Calculated properties

trigonal Te in P3₂21 | vdW-DF2 (remark: doubtful: it relaxed to a cell whose proportions differ from the given one's by over 8%) | lowest optical phonon at the zone centre (negative if imaginary) 82.51 cm⁻¹
rock-salt CdTe | DFT-PBE | density 6.913 g/cm³ | mean distance to the nearest neighbour 3.066 Å | lattice constant a 6.132 Å | mean distance from the Cd site to its 6 nearest neighbours 3.066 Å [experiment: CdTe (F-43m): density 5.8 g/cm³ (approximate, rounded value)]
monoclinic Pd₇Ga₃ in C2/m, -3% biaxial strain parallel to (001) | DFT (r2SCAN) (remark: doubtful: the average over energy may be far from the value at the Fermi level itself, and can even change the other way) | density of states within about 0.2 eV of the Fermi level 0.257 states/eV per atom
Al2AsSb in P-4m2 | DFT-PBE | bulk modulus 57 GPa